DFT results

According to HSE06 (relaxed in HSE06), H interstitial in amorphous In-Si-Zn-O (In:Si:Zn = 3:1:2) (site mean) (remark: a learned potential made the glass; not checked against measurements; the RPA puts such levels lower in energy) has a charge transition level ε(+1/-1) below the CBM with the -1 state restricted to the hydride of -0.77 eV.
At the r2SCAN+rVV10 level, Ta/Al(111) (single adatom, 3% biaxial compression) (remark: the adatom is metastable, as it's lower once it enters or rearranges the surface) shows a d_min(adatom–Al) at the lowest-energy adsorption site of 2.38 Å, a perpendicular height over the clean surface's highest atom, in the most favorable site of 1.68 Å and a Hirshfeld spin moment (absolute value) of the adsorbed atom at its global-minimum adsorption site of 0.00 μB.
At the r2SCAN with HSE06 band edges level, interstitial Ni in Si2CN4 (Aea2) (remark: a lower state may be missing; less sure for a partly filled d or f shell; a charge may not be stable; the host's gap may be too narrow) shows a (0/1-) acceptor level above the valence band of 3.94 eV, a (0/1-) acceptor level below the conduction band of 1.83 eV, a (1-/2-) double acceptor level above the valence band of 4.07 eV and a (1-/2-) double acceptor level below the conduction band of 1.70 eV.
At the r2SCAN level, substitutional lithium on an tungsten site in a-W4N (mean of the per-site values) (remark: a learned potential made the glass) shows a Bader partial charge of lithium of 0.83 e, a QTAIM atomic volume of Li of 2.8 Å³, a Li magmom of 0 μB and a nearest-neighbor distance of Li of 2.26 Å.
At the rev-vdW-DF2//r2SCAN+rVV10 level, the removal of one surface atom as GeH4(g) on Ge(110)-H surface with 1.5 nm⁻² of additional adsorbed H on top of one H per top Ge atom (A = 1.36 nm² per surface cell) (remark: not checked against measurements; a rebuilt layer, which a real surface needn't reach; an upper bound) shows a minimum removal energy over the sites sampled, any ligands coming from the surface of 1.54 eV.
At the r2SCAN ΔSCF level, a Zn atom (neighbours O at 1.98, 1.99 and 2.00 Å; H at 1.60 Å; nearest metal Zn at 2.77 Å; 1.6 Å from the defect) at an O vacancy holding two H (charge 0; as two H on metals; the missing O was bonded to 1 Ga and 2 Zn; nearest metals Ga at 1.9 Å, Zn at 1.9 Å, Zn at 2.1 Å, Zn at 3.1 Å and Ga at 3.3 Å) in amorphous mixed oxide of indium, gallium and zinc in the atomic proportions 1:1:2 (remark: not checked against measurements; a learned potential made the glass) shows a XPS chemical shift ΔE_b of the Zn 2p level relative to its mean in the defect-free film of 0.07 eV.
According to HSE06 ΔSCF on r2SCAN geometries, a gallium monovacancy paired with gallium-site magnesium in GaAs (gallium arsenide) (charge -2, atom: As with 3 Ga at 2.41 to 2.43 Å, 2.3 Å from the defect) (remark: such values missed their lab check; one k-point can split like atoms by about 0.3 eV) has a ΔE_B(As 3d) relative to the perfect crystal of -1.20 eV.
At the transition-state theory on r2SCAN+rVV10 level, a F adatom on bare NiAl(110) (remark: this method missed its lab check on barriers) shows a hop frequency per pathway in the second easiest direction at 25 °C of 5e-05 s⁻¹, a hop frequency per pathway in the second easiest direction at 100 °C of 0.11 s⁻¹, a hop frequency per pathway in the second easiest direction at 250 °C of 690 s⁻¹ and a hop frequency per pathway in the second easiest direction at 400 °C of 90000 s⁻¹.
At the RPBE on r2SCAN+rVV10 geometries level, single In atom on suspended pristine single-layer 1H-WSe2, 6% biaxial tension applied (remark: the same calculation in r2SCAN+rVV10 missed its lab check) shows an adsorption energy at the most stable site, relative to the isolated atom (positive = bound) of 0.92 eV and an energy at the top of the pass-through barrier, relative to the atom far from the sheet of 2.37 eV.
At the HSE06 on r2SCAN geometries level, an O atom (bonded to 1 Ga and 2 Zn; 3.69 Å from the defect) at an O vacancy (charge 0; the missing O was bonded to 1 Ga and 3 Zn; nearest metals Ga at 1.6 Å, Zn at 1.7 Å, Zn at 2.6 Å, Zn at 2.8 Å and Ga at 3.2 Å) in amorphous Ga-Zn-O with Ga:Zn = 1:5 (remark: such values missed their lab check; a learned potential made the glass) shows an electric quadrupole coupling constant C_Q of the O-17 nucleus of 3.87 MHz.
At the r2SCAN level, V at the Σ19 (116)[1-10] symmetric tilt grain boundary in bcc Mo (replacing Mo at the most open boundary site, coverage of one solute atom per 0.61 nm²) (remark: this method missed its lab check) shows a segregation energy from substitutional solution in bulk molybdenum (negative when the solute is bound) of 0.40 eV.
At the r2SCAN+rVV10 level, polar orthorhombic (Pca21) HfO2 with Mg on 3.12% of the cation sites, compensating vacancies on 1.56% of the O sites and uncompensated vacancies on 3.12% of the O sites (stress-free, one quasi-random Hf31MgO61 cell) shows a volume per cation of 32.96 Å³ and a ⟨δ_polar⟩ of the anions from fluorite sites of 0.279 Å.
According to PBEsol on HSE06 geometries, hafnium-site tungsten paired with hafnium-site strontium in HfZrO4 (HZO) (Pc, No. 7) (polar orthorhombic phase, Hf and Zr in alternate (001) planes, charge +1, spin 1/2, about C1 symmetry, nucleus: O with 1 O at 2.08 Å, 2 Zr at 2.20 to 2.33 Å and 2 Hf at 2.21 to 2.24 Å, 2.08 Å from the atom with the most spin) (remark: this charge is never the stable one) has a Fermi contact hyperfine coupling a_iso of ¹⁷O of -51.1 MHz, a ¹⁷O anisotropic HFCC A_aniso (A∥ = A_iso + 2A_aniso) of -54.5 MHz, a nuclear quadrupole coupling constant of ¹⁷O of -4.93 MHz and a spin-up minus spin-down electron count in the atom's Voronoi cell of 0.343 electrons.
According to DD-r2SCAN, a scandium monovacancy in bixbyite scandia (Sc site, CN = 6 (O), d_avg = 2.12 Å, M = 1 μB (q = +2), 0 μB (q = +1)) (remark: the same atoms are lower as another defect; the spin is unsure; may be a broken-symmetry spin state) has a (2+/1+) double donor level above the valence band of 1.28 eV and a (2+/1+) double donor level below the conduction band of 5.43 eV.
At the rev-vdW-DF2//r2SCAN+rVV10 level, RuCp2 adsorbed on α-cristobalite SiO2(101) with 4.9 Si-H per nm² (non-dissociative adsorption, θ = 0.61 nm⁻²) (remark: not checked against measurements) shows a binding energy to the surface (negative if bound) of -0.40 eV.
According to r2SCAN, silicon-site hafnium paired with silicon-site boron in β-silicon nitride (P6_3/m, No. 176) (charge -1, atom: Hf with 5 N at 1.97 to 2.60 Å, part of the defect) has a QTAIM atomic charge of Hf in the ground state of 2.32 e.
At the r2SCAN + harmonic transition-state theory level, iodine interstitial migration in Pt (platinum) (Fm-3m, No. 225) (migrating iodine ejects and replaces a lattice platinum atom, exposed to I2 at 1 bar, for a hypothetical dilute solution that forms no compound) (remark: not checked against measurements; run without spin, though r2SCAN would give the crystal moments; the small cell strains the interstitial, raising its energy; the small cell strains the saddle, raising its energy; one saddle of the network is mostly a move of host atoms, with an assumed prefactor) shows a log10 permeability in atoms/(m·s) at 100 °C of -89.4, a log10 permeability in atoms/(m·s) at 400 °C of -41.4 and a log10 permeability in atoms/(m·s) at 800 °C of -19.1.
According to r2SCAN, an O atom (bonded to 1 Ga and 2 Zn; 3.34 Å from the defect) at an O vacancy (charge 0; the missing O was bonded to 1 Ga and 2 Zn; nearest metals Zn at 1.3 Å, Ga at 1.6 Å, Zn at 1.7 Å, Zn at 3.4 Å and Ga at 3.5 Å) in amorphous Ga-Zn-O with Ga:Zn = 1:2 (remark: such values missed their lab check; a learned potential made the glass) has an electric quadrupole coupling constant C_Q of the O-17 nucleus of 5.22 MHz and an EFG asymmetry parameter η of 0.17.
At the r2SCAN with HSE06 band edges level, indium-site ruthenium in Al3InP4 (P-43m, No. 215) (alloy with ordered site occupancies) shows a highest thermodynamically stable charge state of 1 e.
At the HSE06 on r2SCAN geometries level, a Zn atom (bonded to 4 O; 2.35 Å from the defect) at interstitial H (charge -1; as a hydroxyl; nearest metals Zn at 2.4 Å, Ga at 2.4 Å, Zn at 2.4 Å, Zn at 2.6 Å and Ga at 3.2 Å) in amorphous Ga-Zn-O with Ga:Zn = 1:1 (remark: such values missed their lab check; a learned potential made the glass; metals trap two of the electrons; includes a lasting rearrangement of the glass; the sign means little, as η is near 1) shows an electric quadrupole interaction constant C_Q(⁶⁷Zn) of -9.8 MHz.
According to r2SCAN, the Co-S pair (Co on Cu's site and S on Cu's site) in Cu (Fm-3m) (108-site supercell, 2.36 Å apart, on lattice sites 2.53 Å apart, sharing 4 host neighbours) (remark: this method missed its lab check on indium's pairs in Cu and Ag; a lower filling of the d orbitals may be missing) has a binding energy of the complex (positive if association is favoured) of 0.027 eV.
According to r2SCAN, zinc-site manganese in sphalerite (zinc sulphide) has a shortest Mn–S bond length, q = 0 of 2.40 Å and a distance of the Mn atom from the lattice site, charge 0 of 0.01 Å.
According to HSE06 on r2SCAN geometries, an O atom (bonded to 2 In and 1 Zn; 3.77 Å from the defect) at interstitial H (charge +1; as a hydroxyl; nearest metals Zn at 2.3 Å, In at 2.4 Å, In at 2.4 Å, In at 2.6 Å and In at 3.7 Å) in amorphous In-Zn oxide (In:Zn = 5:1) (remark: such values missed their lab check; a learned potential made the glass; the sign means little, as η is near 1) has an electric quadrupole coupling constant C_Q of the O-17 nucleus of -4.24 MHz.
According to r2SCAN, the 18 non-hydroxyl O atoms (those within 4 Å of the defect) at an O vacancy holding two H (charge +2; as one H on metal and a hydroxyl; the missing O was bonded to 3 In and 1 Zn; nearest metals In at 2.0 Å, Zn at 2.3 Å, In at 2.4 Å, In at 2.8 Å and Zn at 2.8 Å) in amorphous mixed oxide of indium, gallium and zinc in the atomic proportions 2:1:3 (remark: not checked against measurements; a learned potential made the glass; without the cell's charged background, about 0.2 eV higher per unit of positive charge) has an average initial-state O 1s core-level binding energy shift relative to the same atoms in the defect-free structure of 0.23 eV.